[hybrid DFT (HSE06)] Sc3RuAg2, (110) film, about 9 Å thick (on the ordered crystal's own axes), with Mg for the outermost Ag: calculated bandgap = 0.0 eV
[hybrid DFT (HSE06)] tetragonal yttrium bismuth telluride (Y5Bi4Te) (I4/m, no. 87): calculated bandgap = 0.0 eV